{"compound": "the hcp Ru(0001) / one sheet of graphene / CsCl-type NiAl(110) junction", "system": "listed from the bottom up, matched at 15:18:8 surface cells, strained by up to 2.6%, each crystal's close-packed rows turned from the last one's by 18° then 19°, taking the sheet's zigzag rows", "method": "r2SCAN+rVV10", "remark": "an idealized interface; a lower structure may exist", "interlayer spacing (between the graphene and the upper NiAl) [Å]": 3.46, "shortest C-Al distance (between the graphene and the upper NiAl) [Å]": 3.10, "shortest C-Ni distance (between the graphene and the upper NiAl) [Å]": 3.02}
{"compound": "monoclinic InAl7N8 (indium aluminum nitride)", "space_group": "#8", "system": "sulfur at the nitrogen position, ordered-alloy cell, site 2a, Al coordination number 4, mean interatomic distance to these Al atoms 1.94 Å", "method": "HSE06", "distance from the S atom to its nearest neighbour, Al (charge +1) [Å]": 2.25, "displacement of the S atom from the lattice site (charge +1) [Å]": 0.07}
{"compound": "polar orthorhombic (Pca21) HfO2 with Ba on 3.12% of the cation sites and compensating vacancies on 1.56% of the O sites", "system": "(111) film at +2% biaxial strain, one quasi-random Hf31BaO63 cell", "method": "r2SCAN+rVV10", "remark": "not checked against measurements", "lattice constant a [Å]": 5.301, "lattice constant b [Å]": 5.062, "lattice constant c [Å]": 5.101}
{"compound": "unpassivated a-HfO2 slab without adsorbates", "system": "reaction [C2H6N]* + MoO2Cl2 → Cl* + [C2H6N]MoO2Cl at a full inhibitor layer of (dimethylamino)trimethylsilane (bound by SiMe3(NMe2) → SiC3H9* + C2H6N*; 0.8 per nm²), cell footprint 1.19 nm², gas pressure set to 10 Pa", "method": "transition-state theory on optB88-vdW//r2SCAN+rVV10", "remark": "not checked against measurements; from a constrained structure, not a true saddle; in the adsorbed product the ligand only bridges to the surface; one patch of a glass that a learned potential made; with estimated vibrations", "log10 of the reverse rate constant in s⁻¹ (400 °C)": 9.9}
{"compound": "clean (110) surface of tungsten", "system": "reaction Ru(EtCp)2 → Ru(EtCp)* + EtCp* (Ru(EtCp)2 = bis(ethylcyclopentadienyl)ruthenium) at a full inhibitor layer of acetic acid (bound by AcOH → C2H3O2* + ½ H2; 7.4 per nm²), less one molecule per cell,, cell footprint 1.48 nm², gas pressure set to 10 Pa", "method": "transition-state theory on rev-vdW-DF2//r2SCAN+rVV10", "remark": "not checked against measurements; from a constrained structure, not a true saddle; the inhibitors move aside, over an unknown barrier; with estimated vibrations", "log10 of the rate constant of the reaction from the adsorbed state in s⁻¹ (250 °C)": -78.3}
{"compound": "a-InGaZnO (In:Ga:Zn = 5:1:6)", "system": "O atom (neighbours Zn at 1.94 Å (which has 4 O), In at 2.05 Å (3 O), In at 2.11 Å (5 O); 3.86 Å from the defect) at an O vacancy (charge +1; the missing O was bonded to 1 In and 3 Zn; nearest metals In at 2.0 Å, Zn at 2.4 Å, Zn at 2.5 Å, Zn at 2.7 Å and Zn at 3.7 Å)", "method": "HSE06 on r2SCAN geometries", "remark": "not checked against measurements; a learned potential made the glass; this form is never the stable one in HSE06", "isotropic ¹⁷O hyperfine coupling [MHz]": -30.0, "principal ¹⁷O hyperfine value (smallest in size) [MHz]": -19.6, "principal ¹⁷O hyperfine value (middle in size) [MHz]": -20.2, "principal ¹⁷O hyperfine value (largest in size) [MHz]": -50.2}
{"compound": "bare Ru(0001)", "system": "surface Ru atom (bonded to 9 Ru, and to C and W of the adsorbate; level with the adsorbate-free surface's top heavy atom) beside intact adsorbed W(CO)6, coverage 0.99 per nm²", "method": "RPBE ΔSCF on r2SCAN+rVV10 geometries", "remark": "its lab check passed, but had no case like this; at best metastable, as a reacted form is lower", "core-level Ru 3d5/2 binding energy (from the Fermi level, calibrated to one measured line) [eV]": 279.70, "core-level Ru 3d5/2 binding-energy shift (relative to the substrate's own line) [eV]": -0.30}
{"compound": "reaction Ni(CH2CHCH2)(Cp)* → Ni(CH2CHCH)(Cp)* + H* on Al/Ni-terminated NiAl(110) precovered with 2.1 CH2CHCH2 per nm²", "system": "supercell area of 0.94 nm²", "method": "harmonic transition-state theory on RPBE//rev-vdW-DF2", "remark": "may be too fast, as any rise to the separated fragments isn't counted", "log10 of the reaction probability per collision from the gas (300 °C, if the layer doesn't block it)": -20.8}
{"compound": "reaction Ni(EtCp)2* + H* → Ni(EtCp)* + EtCpH* on Si-terminated NiSi2(111)", "system": "EtCpH: 1-ethylcyclopentadiene", "method": "harmonic transition-state theory on r2SCAN+rVV10//rev-vdW-DF2", "remark": "the same calculation in rev-vdW-DF2 missed its lab check on barriers; the path may rise further; only an estimate, as no saddle converged", "log10 of the forward rate constant in s⁻¹ (200 °C, per site at unit coverages)": 1.1, "log10 of the forward rate constant in s⁻¹ (300 °C, per site at unit coverages)": 3.3, "log10 of the forward rate constant in s⁻¹ (400 °C, per site at unit coverages)": 4.9, "log10 of the backward rate constant in s⁻¹ (300 °C, per site at unit coverages)": -12.8}
{"compound": "two-atom system of uncharged Na and Tl in free space", "system": "spin-polarized (unrestricted), lowest state found", "method": "scalar-relativistic r2SCAN", "expectation value of S² (0.25 Å apart)": 2.07, "expectation value of S² (0.3 Å apart)": 0.00, "expectation value of S² (0.35 Å apart)": 2.01, "expectation value of S² (0.4 Å apart)": 2.01, "expectation value of S² (0.45 Å apart)": 2.01, "expectation value of S² (0.5 Å apart)": 2.01}
{"compound": "Si(001)–SiO2 interface model 3", "system": "O atom (bonded to 2 Si at 1.61 to 1.62 Å with an angle of 139°; 3.8 Å from the defect's centre; 3.0 Å into the amorphous SiO2 from the interface) at a Si dangling bond (backed by three Si, a centre of the Pb family) with added Cl (charge 0; 0.2 Å into the Si from the interface) in a stack", "method": "HSE06", "remark": "one small model of the interface", "intrinsic-atomic-orbital (IAO) charge of O (ground state) [e]": -0.92}
{"compound": "the reaction CHNH2* → CNH2* + H* on Si-terminated C49-TiSi2(021) (axes a < c < b)", "method": "r2SCAN+rVV10//rev-vdW-DF2", "remark": "not checked against measurements", "reaction energy (each species adsorbed separately) [eV]": 0.08}
{"compound": "free-standing InSe monolayer with Si at the In site", "method": "rev-vdW-DF2", "most stable charge with Fermi level in mid gap [e]": 1}
{"compound": "gaseous Al(NEt2)3", "system": "name: tris(diethylamido)aluminium", "method": "ωB97M-V//ωB97X-D3(BJ)", "remark": "not checked against measurements", "adiabatic ionization energy [eV]": 7.09}
{"compound": "the aqueous cleavage of the Si-Si bond of SiH2-SiH2 in the ring SiH2(SiH2)3 (a cluster model of amorphous silicon) by water", "system": "3 further explicit waters, in pure water, direct path with no adduct", "method": "DLPNO-CCSD(T)/CBS//B3LYP-D4 plus ωB97M-V/SMD solvation", "remark": "this method missed its lab check; the change with temperature is unreliable", "log10 of the Eyring rate per bond in s⁻¹ (80 °C, in pure water)": -3.6, "log10 of the Eyring rate per bond in s⁻¹ (160 °C, in pure water)": -1.9}
{"compound": "H atom loss from gaseous RhH(PF3)4 to form Rh(PF3)4", "method": "r2SCAN-D4//ωB97X-D3(BJ)", "remark": "not checked against measurements", "bond dissociation energy at 0 K [eV]": 3.12}
{"compound": "gas-phase reaction SnEt → Sn + Et", "method": "a collision-limit estimate on ωB97M-V//PBE0-D3(BJ)", "remark": "not checked against measurements; spin-orbit coupling is treated only roughly", "log10 of an upper bound on the high-pressure rate constant in s⁻¹ (200 °C)": -3.3, "log10 of an upper bound on the high-pressure rate constant in s⁻¹ (300 °C)": 0.0, "log10 of an upper bound on the high-pressure rate constant in s⁻¹ (400 °C)": 2.4}
{"compound": "HF-modified α-Al2O3(0001) (15.3 molecules/nm² adsorbed on the bare surface)", "system": "1.37 nm² supercell", "method": "r2SCAN+rVV10", "remark": "a rebuilt layer, which a real surface needn't reach; from a provisional projection", "mean ICOHP of the intact back bonds to Al before the modification (lifted surface O bonded to 1 H of the added atoms) [eV]": -6.34, "mean ICOHP of the intact back bonds to Al after the modification (lifted surface O bonded to 1 H of the added atoms) [eV]": -5.59}
{"compound": "gas-phase reaction Bi(SiH3)3 → Bi(SiH3)2 + SiH3", "method": "ωB97M-V//PBE0-D3(BJ)", "remark": "not checked against measurements", "bond dissociation enthalpy at 298 K [kJ/mol]": 223.4, "Gibbs energy of reaction at 298 K and 1 bar [kJ/mol]": 176, "Gibbs energy of reaction at 500 K and 1 bar [kJ/mol]": 142, "Gibbs energy of reaction at 700 K and 1 bar [kJ/mol]": 109}
{"compound": "clean (110) surface of molybdenum", "system": "Si(NCO)4 adsorbed, cell footprint 1.12 nm², gas pressure set to 10 Pa", "method": "transition-state theory on optB88-vdW//r2SCAN+rVV10", "remark": "not checked against measurements", "log10 of the equilibrium fractional coverage by the intact molecule, ignoring reactions (250 °C)": 0.0}
{"compound": "amorphous indium zinc oxide with an atomic In:Zn ratio of 1:1", "system": "In atom (bonded to 6 O; 3.82 Å from the defect) at an O vacancy holding two H (charge 0; as two H on metals; the missing O was bonded to 4 In; nearest metals In at 2.1 Å, In at 2.2 Å, In at 2.2 Å, In at 2.3 Å and Zn at 3.5 Å)", "method": "r²SCAN", "remark": "not checked against measurements; a learned potential made the glass; with the core hole its sign may differ", "initial-state In 1s binding-energy shift (relative to its element's mean in the defect-free film) [eV]": -0.49, "initial-state In 1s binding-energy shift (relative to the same atom without the defect) [eV]": -0.01}
{"compound": "an isolated pair of neutral O and Hg atoms", "system": "lowest electronic state found, relative to the separate atoms", "method": "scalar-relativistic CCSD(T)", "remark": "not checked against measurements", "interaction energy (0.2 Å apart) [eV]": 10007.2, "interaction energy (0.25 Å apart) [eV]": 6209.6, "interaction energy (0.3 Å apart) [eV]": 4015.4, "interaction energy (0.35 Å apart) [eV]": 2694.6, "interaction energy (0.4 Å apart) [eV]": 1881.3, "interaction energy (0.45 Å apart) [eV]": 1353.5}
{"compound": "interstitial H near the a-Al2O3/a-InGa3Zn2O8 interface", "system": "6.4 Å from interface 1 in a-InGa3Zn2O8, bonded to 1 O for q = +1 and to 2 Zn for q = -1", "method": "HSE06", "remark": "one site in one model", "net spin moment (charge state -1) [μB]": 0.00, "length of the H atom's shortest bond, to Zn (charge state -1) [Å]": 1.609, "intrinsic atomic orbital (IAO) charge of the H atom (charge state -1) [e]": -0.52}
{"compound": "F_i in a-In-Ga-Zn-O (In:Ga:Zn = 2:1:2)", "system": "site occupied as fluoride at defect charge -1, F sitting 2.12 and 2.48 Å from two In cations and 2.39 Å from one Zn, electron chemical potential at the CBM, ½F2 reference state", "method": "DD-PBE0", "remark": "a learned potential made the glass; not checked against measurements; one site in one model", "formation energy (charge -1) [eV]": -3.68}
{"compound": "rhombohedral ZnInGaO4 (zinc indium gallium oxide)", "space_group": "#160", "system": "chromium at the zinc position, ordered approximant, 1e20 defects/cc, each with charge +2 and 2 unpaired e⁻, excl. free-carrier scattering, directional avg.", "method": "HSE06 (partly with r2SCAN force constants) + T-matrix and Boltzmann transport", "remark": "the same calculation in r2SCAN missed its lab check on dopants that give free carriers; the defect's scattering is probably a little low; leaves out scattering by the defect's spin or reorientation; the real, disordered material conducts heat much less well", "lattice thermal conductivity at 200 K [W/(m K)]": 34.3, "lattice thermal conductivity at 400 K [W/(m K)]": 15.5, "lattice thermal conductivity at 600 K [W/(m K)]": 10.1}
{"compound": "am-In2O3", "system": "O atom (bonded to 3 In; 3.18 Å from the defect) at an O vacancy holding one H (charge -1; as H on metal; the missing O was bonded to 3 In; nearest metals In at 1.4 Å, In at 1.9 Å, In at 2.3 Å, In at 3.1 Å and In at 3.8 Å)", "method": "LAK on r2SCAN geometries", "remark": "such values missed their lab check; a learned potential made the glass; metals trap two of the electrons, and in HSE06 such forms are almost never as stable as charge +1", "quadrupole coupling C_Q of ¹⁷O [MHz]": 4.18}
{"compound": "Ca/Si co-substituted wurtzite AlN with cation-site fractions of 8.33% Ca and 8.33% Si", "system": "(0001) thin film under +3% biaxial strain, one quasirandom Al40Ca4Si4N48 supercell", "method": "LDA", "remark": "not checked against measurements", "lattice constant a [Å]": 3.217, "lattice constant c [Å]": 4.882}
{"compound": "2×1-reconstructed (100) face of germanium with each row consisting of identically oriented OH–Ge–Ge–H dimers", "system": "band of the symmetric C-H stretch of CH3 bonded to N (6 modes per cell) at the reacting site after the step O-H* + Hf(NMe2)4 → O-Hf(NMe2)3* + HNMe2, 1.3 nm² surface cell", "method": "rev-vdW-DF2", "remark": "not checked against measurements; the product may have lower forms", "infrared intensity (per cell, field normal to the surface) [km/mol]": 140}
{"compound": "gaseous SiCl2(thf)", "system": "name: dichloro(tetrahydrofuran)silicon", "method": "ωB97M-V without VV10//ωB97X-D3(BJ)", "remark": "not checked against measurements", "mean static electronic polarizability [Å³]": 16.4}
{"compound": "F on O's site in amorphous Ga-Zn oxide (Ga:Zn = 5:1)", "system": "at an O site originally bonded to Ga at 1.80 Å, Ga at 1.83 Å, Zn at 2.03 Å, Fermi level at the conduction band minimum, against ½F2 and ½O2", "method": "DD-PBE0", "remark": "a learned potential made the glass; not checked against measurements; one site in one model; the ion has left its site, so it's more like an interstitial near a neutral vacancy", "formation energy (charge -1) [eV]": -0.57}
{"compound": "gaseous 2,4-dimethyl-1,3-pentadiene (Hdmpd)", "system": "C atom (bonded to 3 H and C; the higher in binding energy of 2 such), free molecule", "method": "RPBE ΔSCF on r2SCAN+rVV10 geometries", "core-level C 1s binding energy (from the vacuum level, calibrated to one measured line) [eV]": 290.43, "core-level C 1s binding-energy shift (relative to C bonded to 4 H in gaseous CH4) [eV]": -0.41}
{"compound": "gadolinium-doped wurtzite GaN (16.7% of cation sites)", "system": "+3% biaxially strained (0001) film, disorder represented by a single Ga40Gd8N48 SQS, concerted polarization flip through the flat-layered hexagonal structure", "method": "LDA", "remark": "the same calculation in r2SCAN+rVV10 missed its lab check; real films switch at far lower fields", "intrinsic coercive field from the path's steepest slope (forward) [MV/cm]": 28.3, "intrinsic coercive field from the path's steepest slope (backward) [MV/cm]": 28.4}